RbF2 (I4/mmm, tetragonal), +1% [100] uniaxial strain by MS-PBEl → electronic density of states near the Fermi level (within about 0.2 eV) 1.680 states/eV per atom, Fermi velocity averaged over the Fermi surface 0.649 10⁵ m/s
Nb6C2N (P312) by DFT-HSE06 → calculated electronic band gap 0.0 eV
GaAlAsN (P3m1, trigonal) by RPA@r2SCAN → formation energy per atom -0.3 eV per atom
Ca4In (I4/m) by DFT-PBEsol → lowest zone-center optical phonon frequency (negative if imaginary) 88.87 cm^-1
Na3AuSe2 (R-3c, rhombohedral) by WC (remark: doubtful: it includes the strain energy of another functional's geometry) → formation energy per atom -0.8 eV per atom
CuGaCl4 (I-4) by MS2 → calculated min. direct gap 2.296 eV
Hg6S5Se (P31m, trigonal) by DFT-PBEsol → elastic stiffness c44 12.90 GPa, Voigt-Reuss-Hill Poisson ratio ν_VRH 0.380, longitudinal sound speed in the polycrystalline material 3.193 km/s, polycrystalline shear wave velocity 1.407 km/s, θ_D^el 159.8 K
Al4TeS3 (Cm) by HSE06+D3(BJ) → calculated electronic band gap 1.8 eV
YAlIn2N4 (P-42m, tetragonal) by DFT-HSE06 → effective mass of electrons 0.21 m_0
AgAs2F12 (P-1, triclinic) by PET-MAD-S 1.6 (machine-learned potential) (remark: doubtful: it includes the strain energy of another functional's geometry) → formation energy per atom -2.1 eV per atom
Hf2SiO (P63/mmc, hexagonal) by DFT-HSE06 → lowest zone-center optical phonon frequency (negative if imaginary) 59.72 cm^-1
MgSc3N (Pm-3m, cubic) by PET-OMAD-S (machine-learned potential) → V/N 18 Å^3/atom
BaCu2SiTe3Se (Cm, monoclinic) by DFT-HSE06 → calculated electronic band gap 1.2 eV
Sn4PbSe5 (I4/m, tetragonal), at 8 gigapascals by DFT-r2SCAN → V/N 25 Å^3/atom
Al7P2As3Sb2 (R3m, rhombohedral) by BLYP → calculated min. direct gap 0.812 eV
Ga5Al3N8 (R3m) by PET-OMAD-S (machine-learned potential) → formation energy per atom -0.9 eV per atom
Cd2ZrO4 (Imma, orthorhombic) by DFT-PBEsol → effective mass of electrons 0.30 m_0
AsSBr (P63mc, hexagonal) by PET-OMat-S+D3(BJ) (machine-learned potential) → lowest zone-center optical phonon frequency (negative if imaginary) 24.85 cm^-1
Mg2Zn2CdS5 (Cm) by DFT (LDA) → hole effective mass (harmonic mean over directions) 0.669 m_0
Ge3SeS5 (R3, rhombohedral), in the Pt3SeS5 lattice by r2SCAN+D3(BJ) (remark: without LO-TO splitting) → highest Γ-point phonon frequency 350 cm^-1
PtGeTe (P213, cubic) by DFT-r2SCAN → V/N 21 Å^3/atom
BiAuTe2 (R-3m) by r2SCAN0 → calculated electronic band gap 1.8 eV
ordered In0.6Al0.4P0.6As0.4 (Imm2, orthorhombic) by DFT-r2SCAN (remark: without LO-TO splitting) → highest Γ-point phonon frequency 416 cm^-1
NbW3 (Immm, orthorhombic), at 8 gigapascals by DFT-r2SCAN → lowest zone-center optical phonon frequency (negative if imaginary) 160.2 cm^-1
SrPdPt2O6 (Cmmm) by DFT-r2SCAN → distance from Pd to its farthest first-shell neighbor 2.026 Å
Li5BiF8 (C2/m, monoclinic) by DFT-r2SCAN → crystallographic density D_x 4.167 g/cm³, ⟨d_NN⟩ 1.969 Å, unit-cell parameter a 10.31 Å, cell parameter along the b axis 5.949 Å, c-axis lattice parameter 6.185 Å, interaxial angle β in the conventional cell 123.7 deg
Ag2Al2SSe3 (C2) by DFT-r2SCAN (remark: without LO-TO splitting) → highest Γ-point phonon frequency 419 cm^-1
ordered SrRu2GeAs0.5P0.5 (Amm2, orthorhombic), +2% (100) biaxial strain, out-of-plane dimension fixed by MGGAC (remark: doubtful) → electronic density of states near the Fermi level (within about 0.2 eV) 0.439 states/eV per atom
GaAl4N2Sb3 (I-4m2, tetragonal) by DFT-HSE06 (remark: doubtful: it relaxed to a cell whose proportions differ from the given one's by over 8%) → lowest zone-center optical phonon frequency (negative if imaginary) 43.45 cm^-1
Mg2LaCdP3 (P63/mmc, hexagonal) by PET-MAD-S 1.6 (machine-learned potential) → arithmetic mean of the Voigt and Reuss shear moduli 34.35 GPa, modulus of elasticity (Hill average) 86.28 GPa, elastic stiffness c11 121.7 GPa, elastic stiffness c12 44.26 GPa, elastic stiffness c13 26.49 GPa, elastic stiffness c33 98.75 GPa
Ti2HfZn (I4/mmm, tetragonal), in the Ti2NbZn lattice by r2SCAN+SOC → electronic density of states near the Fermi level (within about 0.2 eV) 0.755 states/eV per atom, Fermi velocity averaged over the Fermi surface 2.340 10⁵ m/s
HfPd6Cd (P4/mmm, tetragonal) by PET-OMat-S (machine-learned potential) → arithmetic mean of the Voigt and Reuss shear moduli 55.37 GPa, modulus of elasticity (Hill average) 147.8 GPa, elastic stiffness c11 195.8 GPa, elastic stiffness c12 127.5 GPa, elastic stiffness c13 128.9 GPa, elastic stiffness c33 177.5 GPa